Simulation summary

Task: estimate the optB88-vdW result for Bi_Pb (site 1 of 3) in Pb6Se5Te (#164) (substitution level 1/18).
Answer: calculated widest DOS gap near the Fermi level E_F 0.450 eV and calculated ε(lowest unoccupied) − ε(highest occupied) 0.000 eV